Q: What does one-shot HSE06 on r2SCAN+rVV10 orbitals and geometries give for a freestanding (001)-oriented Hf₀.₅Zr₀.₅O₂ thin film 8 cation layers thick, cut from the ferroelectric orthorhombic Pca2_1 phase (P_s along c, interleaved Hf and Zr atomic layers, H⁺(ads) on the negative surface and OH⁻(ads) on the positive, 1 each per 26 Å² cell) (remark: not checked against measurements; rough, as the bare film leaves this phase)?
A: The H₂O uptake energy of the bare film, normalised to the number of charge pairs placed on its faces (negative if favourable) is -0.179 eV.

Task: estimate the LAK ΔSCF on r2SCAN geometries result for a Ga atom (neighbours O at 1.82, 1.85 and 1.94 Å; H at 1.63 Å; nearest metal Ga at 2.92 Å; 1.63 Å from the defect) at an O vacancy holding two H (charge 0; as two H on metals; the missing O was bonded to 2 Ga and 1 Zn; nearest metals Ga at 1.8 Å, Zn at 2.0 Å, Zn at 3.0 Å, Zn at 3.1 Å and Ga at 3.2 Å) in a-GaZnO (Ga:Zn = 1:1) (remark: not checked against measurements; a learned potential made the glass; includes a lasting rearrangement of the glass).
Answer: core-electron binding energy shift ΔCEBE of Ga 2p from the Ga mean in the defect-free film 0.11 eV